{"formula": "diamond cubic Si", "case": "C–F complex (C_i–F_i), charge 0, spin 1/2, about Cs symmetry, nucleus: F with 1 Si at 1.66 Å, part of the defect, 2.7 Å from the atom with the most spin", "xc": "r2SCAN on HSE06 geometries", "remark": "sensitive to the k-mesh; rough, as it's sensitive to the k-mesh; in a test radical the isotropic part was over 25% off the all-electron value", "isotropic ¹⁹F hyperfine coupling a [MHz]": -6.56, "axial ¹⁹F hyperfine coupling b (A∥ = a + 2b) [MHz]": 1.64}